Simulation summary

| crystal | symmetry | system | functional | result |
|---|---|---|---|---|
| Y2IrNi | P4/mmm, No. 123 | silver substitutional on nickel, 1 in every 8 substituted | HISS | density of states within about 0.4 eV of the Fermi level 0.380 states/eV per atom |
| Ti2PdCu2Zn2 | R-3m, No. 166 | - | PET-OMat-S (machine-learned potential) | elastic constant C44 34.38 GPa; Poisson's ratio (Hill average) 0.356; longitudinal speed of sound in a polycrystal 4.791 km/s; transverse speed of sound in a polycrystal 2.264 km/s; elastic Debye temperature 312.6 K |
| Mn3CuAl4 | P4/mmm, No. 123 | neutral aluminum vacancy (next to 4 Al, 4 Cu and 4 Mn), 32-site supercell, all Δμ = 0 relative to the elemental phases | r²SCAN | formation energy 2.00 eV |
| CaZrAsPO8 | Cm, No. 8 | - | BEEF-vdW | energy of mixing from CaZrP2O8 and CaZrAs2O8 in the C2/m structure 5.485 meV/atom |